Ru3CoAl4 (I4/mmm), +1.5% biaxial strain in the (110) plane
functional: DFT-PBEsol
DOS near E_F (about ±0.2 eV): 0.683 states/eV per atom
strain-induced change in total energy: 6.201 meV per atom
mean biaxial stress (tension positive): 5.229 GPa

SnZn5S2Se4 (C2/m)
functional: DFT-PBEsol
mean atomic volume: 19.9 Å³ per atom